Simulation summary

Compound; Space group; Functional; Remark; Result
monoclinic ZnPd2Ba4; #8; r²SCAN; -; product of resistivity and electron mean free path along the least favourable axis 52.1 ×10⁻¹⁶ Ω m²
monoclinic CoAgF3; #12; r2SCAN+U; -; "distance to the convex hull 32 meV atom⁻¹; crystal density 5.56 g/cm³"
La2Cu3Zn5; P-4m2; r²SCAN; -; "spectral width of the hyperbolic regime 0.00 eV; average imaginary part of the interband relative permittivity (800–2500 nm) 48"
triclinic C8H8HoNO9; #2; r2SCAN+rVV10; -; "number of 2p electrons per carbon atom in filled states 2.4; band center ε_2p − E_VBM of occupied C states -5.82 eV; number of 2p electrons per oxygen atom in filled states 4.8; band center ε_2p − E_VBM of occupied O states -3.70 eV"
monoclinic Ba3NF3; #11; r²SCAN; -; formation enthalpy -2.88 eV per atom
monoclinic C12H24S4; #4; HSE06; -; "calculated lowest direct bandgap 5.42 eV; calculated band gap including spin-orbit coupling 5.42 eV"
Ti4Zn5; I4/mmm; r²SCAN; -; product of resistivity and electron mean free path along the least favourable axis 35.3 ×10⁻¹⁶ Ω m²
monoclinic yttrium selenide fluoride; #11; HSE06; -; "calculated lowest direct bandgap 3.05 eV; calculated band gap including spin-orbit coupling 2.99 eV"
Ba4N2F; R-3m; r2SCAN+rVV10; -; "spectral width of the hyperbolic regime 0.04 eV; average imaginary part of the interband relative permittivity (800–2500 nm) 1.5"
tetragonal MgLa2CSb; #123; r²SCAN; -; "La 5d projected DOS at the Fermi level (states/eV per La atom) 0.57; La 4f projected DOS at the Fermi level (states/eV per La atom) 0.10; C 2p projected DOS at the Fermi level (states/eV per C atom) 0.18; Sb 5s projected DOS at the Fermi level (states/eV per Sb atom) 0.011; Sb 5p projected DOS at the Fermi level (states/eV per Sb atom) 0.071"
monoclinic La4PNSe2; #10; r2SCAN+rVV10; -; "number of 2p electrons per nitrogen atom in filled states 4.0; mean energy of the filled nitrogen 2p states measured from the Fermi level -2.59 eV; number of 4p electrons per selenium atom in filled states 4.5; mean energy of the filled selenium 4p states measured from the Fermi level -3.84 eV"
tetragonal Ga2Ni9Co; #123; r²SCAN; metallic, and in good metals electrons carry most of the heat; "Pugh ratio (K/G) 2.10; speed of longitudinal sound waves 6.07 km s⁻¹; transverse wave speed c_T 3.28 km s⁻¹; average speed of sound 3.66 km s⁻¹; Debye temperature (Θ_D) 491 K; κ_ph,min 1.4 W/m-K"